formula  space group  case  functional  result
theta-Al2O3  C2/m  Ga on Al's site next to N on O's site, charge -1, at a 4-fold site of O, Cs symmetry, atom: the defect's N, with 1 Ga and 3 Al as neighbours  PBEsol at r2SCAN's lattice  ω_E (stiffest axis, all other atoms clamped) 854 1/cm
4H-SiC  P63mc  Be on Si's site next to P on Si's site, 4H polytype, charge -1, Cs symmetry, atom: the defect's P, with 4 C as neighbours  r²SCAN  ω_E (stiffest axis, all other atoms clamped) 543 1/cm; Einstein wavenumber along the intermediate principal axis (all other atoms fixed) 512 1/cm; single-atom vibrational frequency in the softest direction with all other atoms frozen 488 1/cm